Computed values

compound  case  method  remark  per-cell infrared absorption intensity for light polarized normal to the surface [km/mol]
otherwise H-saturated Si(110) surface  band of the Si-H stretch of SiH bonded to three Si (one mode per cell) at the reacting site after the step GeH4(g) → GeH3* + H* (at two bonded surface atoms (bare Si and bare Si)), computational cell 1.3 nm² in area  rev-vdW-DF2  not checked against measurements; the product may have lower forms  8.6